Simulation summary

We ran hybrid DFT (HSE06) on Cd on Ba's site in rhombohedral BaTiO3 (R3m) (remark: a further charge may be stable) and found that its highest stable defect charge state is 4 e and its lowest stable charge state q is 0.00 e.
We ran rev-vdW-DF2 on the band of the C-C stretch of CH3 bonded to C (mixed with the wag of CH2 bonded to C and Ru; rock of CH2 bonded to C and Ru; the higher in wavenumber of 2 such; one mode per cell) at the reacting site after the step Ru(dmbd)(CO)3 → Ru(dmbd)(CO)2* + CO* (dmbd = 2,3-dimethylbutadiene) on bare Al(111) (1.1 nm² cell) (remark: the product may have lower forms) and found that its ⟨d⟩ of the stretching bonds is 1.502 Å.
When the band of the antisymmetric Hf-O stretch of O bonded to two Al and Hf (mixed with the Al-O stretch of O bonded to two Al and Hf; one mode per cell) at the reacting site after the step O-H* + O-Hf(OH)3* → (O)2Hf(OH)2* + H2O (earlier: HfCl4 binds at O-H and loses Cl as HCl, then H2O replaces the grafted group's Cl with OH, releasing HCl (three times)) on hydroxylated α-Al2O3(0001) with a bridging OH density of 15.3 nm⁻² (A_cell = 1.4 nm²) is calculated with r²SCAN+rVV10 (remark: the product may have lower forms; less sure, as it couples to atoms that were held), the share of the assigned vibration in the band is 51 %.
We ran r²SCAN on HSE06 geometries on a Li–H defect pair (Li_{Ga}–H_{i}) in GaN (charge 0, spin 1/2, about Cs symmetry, nucleus: H with 1 N at 1.01 Å and 1 Li at 1.90 Å, part of the defect, 2.82 Å from the atom with the most spin) and found that its A_iso(¹H) is 0.25 MHz, its electron–nuclear dipolar coupling A_dip of ¹H (A∥ = A_iso + 2A_dip) is 2.48 MHz and its Voronoi atomic spin population ρ is 0.001 electrons.
When the reaction Ni* + 2 HCl(g) + 2 NH3(g) → Ni vacancy holding 2 H + NiCl2(NH3)2(g) at a top Ni atom (originally bonded to 5 O) on bare (100) facet of NiO (A = 1.38 nm² per surface cell) is calculated with rev-vdW-DF2//r²SCAN+rVV10 (remark: not checked against measurements; another spin state is close in energy), the overall reaction energy per atom removed is -2.42 eV.
When the band of the bend of OH bonded to Si (the highest in wavenumber of 3 such; one mode per cell) at the reacting site after the step O-H* + RuCpEt(CO)2 → O-Ru(C5H5)(CO)2* + C2H6 on α-cristobalite SiO2(101) with 4.9 single silanols per nm² (1.6 nm² cell) is calculated with rev-vdW-DF2 (remark: not checked against measurements; the product may have lower forms), the infrared intensity per cell for polarization perpendicular to the surface is 47 km/mol.
We ran DD-PBE0 on HSE06 geometries on a Ta–Zr defect pair (Ta_{Hf}–Zr_{Hf}) in monoclinic HfO2 (charge 0, spin 1/2, about C1 symmetry, nucleus: Hf with 7 O at 2.04 to 2.26 Å, 3.29 Å from the atom with the most spin) and found that its Voronoi atomic spin population ρ is 0.001 electrons.
We ran DD-RSH-CAM on a Cl interstitial (Cl_{i}) in YAG (Y3Al5O12) (Ia-3d, no. 230) and found that its nearest-neighbor Cl-O distance (charge state +5) is 1.45 Å.
We ran r²SCAN+rVV10 on a wurtzite GaN(0001) film sandwiched between two V(110) electrodes under short-circuit boundary conditions (8 cation planes thick, bcc V strained to fit the film, single domain, at the interface that the polarization points toward) (remark: not checked against measurements; an interface reacted; the film reconstructed here) and found that its interfacial N–V contact density (N in the film, V in the electrode) is 21.4 per nm², its minimum d(N–V) across the interface (film N, electrode V) is 1.87 Å, its average N–V contact length (N in the film, V in the electrode) is 1.95 Å, its interfacial Ga–V contact density (Ga in the film, V in the electrode) is 35.7 per nm², its minimum d(Ga–V) across the interface (film Ga, electrode V) is 2.54 Å and its average Ga–V contact length (Ga in the film, V in the electrode) is 2.87 Å.
When the reactant complex of the gas-phase addition MoO2Cl2 + SiH3N(CH3)2 → MoO(N(CH3)2)(SiH3O)Cl2 (2S+1 = 1) is calculated with PBE0-D3(BJ)//ωB97X-D3(BJ) (remark: not checked against measurements), the enthalpy minus the summed enthalpies of the isolated reactants, all at 298 K is -58.0 kJ/mol.
We ran harmonic transition-state theory on optB88-vdW//rev-vdW-DF2 on *CH3OH → *CH2OH + *H on CH3*-precovered Ru(0001), 5.9 CH3* nm⁻² (lateral cell area: 1.02 nm²) (remark: the same calculation in rev-vdW-DF2 missed its lab check on clean surfaces' barriers; any barrier to entering the layer is left out) and found that its base-10 logarithm of the reaction probability per incident gas molecule at 300 °C, if not blocked by the layer is -5.3.
When one triplet O2 molecule in Y2O3 (amorphous) (one amorphous cell, at the diffusion path's bottleneck, nearest atom 1.78 Å from its center in the gas-free matrix, minimum penetrant–matrix distance O–O 2.12 Å) is calculated with r²SCAN on r²SCAN+rVV10 geometries (remark: not checked against measurements; a learned potential made the glass; bonds of the glass change; the search can miss sites where the gas takes an electron or reacts; for the intact gas, which may also react with the glass; the gas reacts beyond the saddle; the gas is partly an ion, which semilocal DFT favours; some of the gas's spin passes to the glass; a lower path may be missing; counted from a lower form of the glass; the top is approximate, as no saddle converged), the migration energy E_m (deepest site to the peak of the lowest-barrier path across the glass) is 2.83 eV.
We ran rev-vdW-DF2 on HiPr-amd adsorbed on Al-terminated Ni2Al3(10-11) (HiPr-amd: N,N'-diisopropylacetamidine) (remark: this method missed its lab check on binding energies) and found that its adsorption free energy in the harmonic approximation at 200 °C and 10 Pa is -0.66 eV, its adsorption free energy in the harmonic approximation at 300 °C and 10 Pa is -0.32 eV and its adsorption free energy in the harmonic approximation at 400 °C and 10 Pa is 0.02 eV.
When a single O vacancy at a mixed ⟨c+a⟩ TD in ZnO (P63mc, no. 186) (b = 1/3⟨11-23⟩, line direction [0001], slip plane (1-100), lowest-energy core found, one defect every 10.4 Å along the line) is calculated with HSE06 on r²SCAN geometries (remark: the same calculation in r2SCAN missed its lab check in Si; may not be converged with the cell's size), the E_b to the dislocation (q = +2, E_b > 0 attractive) is 2.02 eV and the E_b to the dislocation (q = 0, E_b > 0 attractive) is 0.90 eV.
We ran DFT (r2SCAN) on an O atom (bonded to 3 In and 1 Zn; 3.19 Å from the defect) at interstitial H (charge +1; as a hydroxyl; nearest metals Zn at 2.3 Å, In at 2.6 Å, In at 2.6 Å, In at 2.6 Å and In at 3.0 Å) in a-In–Ga–Zn–O with cation ratio In:Ga:Zn = 3:1:1 (remark: such values missed their lab check; a learned potential made the glass; the structure isn't a minimum in HSE06; includes a lasting rearrangement of the glass) and found that its C_Q (e²qQ/h) of ¹⁷O is 2.40 MHz and its η (EFG) is 0.47.
We ran r²SCAN molecular dynamics on the fluorine recoil atom in AlF3 (176-atom α-AlF3 supercell at 0 K, 2-fold Al-coordinated recoil atom, direction ≈ [11-20] + 3°, 39° to the nearest bond, b = 0.2 Å for the F atom 4.8 Å ahead, one trajectory, T_recoil = 22.6 eV) and found that its potential energy relative to the perfect crystal at 30.58 fs is 12.50 eV, its potential energy relative to the perfect crystal at 45.57 fs is 15.52 eV, its potential energy relative to the perfect crystal at 69.64 fs is 15.50 eV, its potential energy relative to the perfect crystal at 101.99 fs is 13.18 eV, its potential energy relative to the perfect crystal at 153.45 fs is 13.23 eV and its potential energy relative to the perfect crystal at 226.74 fs is 11.50 eV.
When the reaction Si3H8(g) → SiH(SiH3)2* + H* (dissociative adsorption; SiH(SiH3)2 goes to the Si adatom and H to the Si rest atom) at an adatom and the nearest rest atom (bare Si and bare Si) on clean adatom-reconstructed Si(111)-2×2 (lateral cell size 1.54 nm²) is calculated with HSE06-D3(BJ)//r²SCAN+rVV10 (remark: r2SCAN+rVV10 missed its lab check on barriers), the transition-state energy above the adsorbed reactants is 0.57 eV, the transition-state energy relative to the separated reactants is -0.07 eV, the reverse barrier height is 2.41 eV and the overall energy barrier (largest rise from any state to a subsequent one) is 0.57 eV.
We ran LAK on r²SCAN geometries on a Ga atom (bonded to 4 O; 3.38 Å from the defect) at interstitial H (charge -1; as H on metal; nearest metals Zn at 1.7 Å, Zn at 1.7 Å, Ga at 3.1 Å, Ga at 3.2 Å and Ga at 3.4 Å) in amorphous Ga-Zn oxide (Ga:Zn = 1:1) (remark: such values missed their lab check; a learned potential made the glass; usually not the lowest form at this charge) and found that its ⁷¹Ga NMR quadrupolar coupling parameter C_Q is 14.7 MHz.
We ran hybrid DFT (HSE06) on a Mg–H defect pair (Mg_{Ga}–H_{i}) in GaP (charge -1, spin 1/2, about Cs symmetry, nucleus: H with 1 P at 1.55 Å and 1 Mg at 2.13 Å, part of the defect, 3.99 Å from the atom with the most spin) (remark: this charge is never the stable one) and found that its ¹H principal hyperfine coupling constant (smallest in magnitude) is 394 MHz, its ¹H hyperfine parameter A_2 (principal values ordered by magnitude) is 395 MHz and its largest-magnitude principal value of the ¹H hyperfine tensor is 397 MHz.
When the dissociation of adsorbed SiHCl3 into adsorbed SiCl3 and H on the O-covered, Si-terminated Mo3Si(110) surface (16.3 O nm⁻²) (lateral cell area: 1.35 nm²) is calculated with rev-vdW-DF2 (remark: this method missed its lab check on clean surfaces' barriers; the surface itself rearranges; counts from the reactant's rearranged layer; the top may be too high, as its layer is in a higher form than the reactant's; the search may have missed a lower arrangement of the layer; may include a further rebuilding of the surface; only an estimate, as no saddle converged), the TS energy vs. gas-phase reactant is 0.81 eV.
When an O atom (bonded to 4 Zn at 1.92 to 2.11 Å) in amorphous indium-zinc oxide (1:5 In:Zn) (quenched, defect-free, sample ID 4) is calculated with DFT (r2SCAN) (remark: such values missed their lab check; a learned potential made the glass), the C_Q (e²qQ/h) of ¹⁷O is -1.95 MHz and the η (EFG) is 0.13.
We ran DFT (r2SCAN) on an O atom (bonded to 2 In and 2 Ga at 1.94 to 2.35 Å) in a-In–Ga–Zn–O with cation ratio In:Ga:Zn = 1:2:1 (quenched, defect-free, sample ID 6) (remark: such values missed their lab check; a learned potential made the glass) and found that its C_Q (e²qQ/h) of ¹⁷O is 2.52 MHz and its η (EFG) is 0.41.
We ran LAK with a full core hole on r²SCAN geometries on an O atom (neighbours Ga at 1.92 Å (which has 6 O), In at 2.03 Å (4 O), In at 2.20 Å (6 O); 3.03 Å from the defect) at an O vacancy (charge 0; the missing O was bonded to 1 In and 2 Ga; nearest metals In at 1.3 Å, Ga at 1.6 Å, In at 3.5 Å, Ga at 3.5 Å and Ga at 3.5 Å) in amorphous indium-gallium oxide (1:1 In:Ga) (spectral broadening 1 eV, measured ZnO peak used as the energy calibration standard) (remark: such values missed their lab check; a learned potential made the glass; includes a lasting rearrangement of the glass) and found that its O K-edge absorption onset at a cross section of 0.25 Mb is 530.31 eV, its O K-edge XAS centroid (528–548 eV) is 538.38 eV, its energy of the 1st of 3 peaks in the oxygen K-edge X-ray absorption spectrum is 530.9 eV, its O K-edge XAS peak position (peak 2 of 3) is 534.0 eV and its oxygen K-edge NEXAFS peak position (3rd peak out of 3) is 540.7 eV.
When cleavage of the Si–N bond of the Si(NH2)2-NH unit of cyclic Si(NH2)2NH(SiH2NH)3, a cluster model of Si3N4, by F⁻ in aqueous solution (associative attack at 1 molar etchant, with 3 more water molecules included explicitly) is calculated with LC-ωPBE-D3(BJ)/SMD//B3LYP-D4 (remark: this method missed its lab check), the TS3 free energy vs. free reactants (Si-N bond rupture, 25 °C) is 92.6 kJ/mol and the Gibbs energy ΔG of the post-reactive complex relative to the reactants at infinite separation (25 °C) is 17.3 kJ/mol.
We ran r²SCAN+rVV10 on cation–anion codoped Pca2₁ ZrO2 (V on 6.25% of cation sites, N on 3.12% of anion sites) (σ = 0, single SQS configuration, Zr30V2O62N2) and found that its average low-frequency dielectric constant at constant strain is 26.9, its static dielectric constant for E ∥ a (long axis), clamped cell is 22.1, its strain-clamped static dielectric constant ε_bb is 28.5 and its static dielectric constant along the polar c axis at fixed strain is 30.1.
We ran RPBE on Sc grain-boundary diffusion in fcc Rh along the Σ5 (310)[001] symmetric tilt boundary (remark: the same calculation in r2SCAN missed its lab check; may depend on the cell's width) and found that its total activation energy for diffusion along [001] is 1.97 eV, its total activation energy for diffusion along [1-30] is 2.24 eV, its minimum activation energy over directions, referenced to bulk diffusion is -1.27 eV and its Q_gb,min − Q_bulk + E_seg is -2.04 eV.
When the reaction of water with Ge(OH)3-OSiH3 (SiGe oxide cluster model) that breaks the Ge–O bond in aqueous solution (no added explicit water, 1 mol L⁻¹ etchant, direct reaction path bypassing any adduct) is calculated with LC-ωPBE-D3(BJ)/SMD//B3LYP-D4 (remark: this method missed its lab check; the change with temperature is unreliable), the lg(k/s⁻¹) per bond from Eyring theory in pure H2O at 80 °C is -4.3 and the lg(k/s⁻¹) per bond from Eyring theory in pure H2O at 160 °C is -2.1.
We ran PBEsol on HSE06 geometries on substitutional Co on the Hf site (Co_{Hf}) in hafnon (HfSiO4) (charge 0, spin 5/2, about Cs symmetry, nucleus: Co with 6 O at 1.98 to 2.12 Å, part of the defect and with the most spin) and found that its Voronoi atomic spin population ρ is 3.072 electrons.
We ran ωB97M-V/SMD//B3LYP-D4 on the aqueous oxidation of the Si-Si bond of Si(OH)3-SiH2F (a cluster model of silicon) by H2O2 (3 further explicit waters, etchant at 1 mol/L, multistep oxidation) (remark: this method missed its lab check; in ωB97M-V/SMD it lies below a neighboring minimum, so is no barrier from that side) and found that its free energy of TS1 (Si–O formation with H transfer) relative to the isolated reactants at 25 °C is 32.9 kJ/mol.
We ran r²SCAN+rVV10 on rescaled rev-vdW-DF2 geometries on interstitial oxygen just below the Si/Ti-terminated (0001) surface of Ti5Si3 (weakest-bound of 5 O_ads per cell (10.4 nm⁻²) taken to its lowest-energy site with depth between 2.15 and 4.3 Å, the rest remaining O_ads) (remark: the same calculation in rev-vdW-DF2 missed its lab check on pure metals; the slab may have a lower magnetic state; reference state: metastable, as a structure with one of the layer's atoms under the surface lies lower) and found that its energy relative to adsorbed O is -2.26 eV.
When the aqueous 1:1 reaction of [La(H2O)9]³⁺ with the SO4²⁻ anion yielding [La(SO4)(H2O)8]⁺ plus H2O (ligand, in any protonation state: sulfate) is calculated with r²SCAN-D4/SMD//B3LYP-D4 with no outer waters (remark: the same calculation in ωB97M-V/SMD missed its lab check; the method's mean absolute error on like measurements is 10.1 log units), the common logarithm of the equilibrium binding constant at 25 °C is 9.1.
When substitutional Na on the Al site (Na_{Al}) in AlN (charge -1, spin 1/2, about Cs symmetry, nucleus: N with 3 Al at 1.80 to 1.82 Å and 1 Na at 2.17 Å, 3.61 Å from the atom with the most spin, mean of 2 alike) is calculated with r²SCAN on HSE06 geometries, the ¹⁴N NQCC is -0.60 MHz and the Voronoi atomic spin population ρ is 0.041 electrons.